Task: estimate the r2SCAN+rVV10 result for h-BN (+3% isotropic strain within the (0001) plane).
Answer: strain along the (0001) plane normal 0.631 %